* antifluorite Mg2Ge (space group Fm-3m), on the lattice of Mg2Si: optB88-vdW νH 0.172, polycrystalline longitudinal sound velocity 6.076 km s⁻¹, transverse wave speed cT in a polycrystalline solid 3.826 km s⁻¹, ΘD (elastic) 449.3 K [expt.: unstrained Mg2Ge (Fm-3m): Debye temperature 488 K]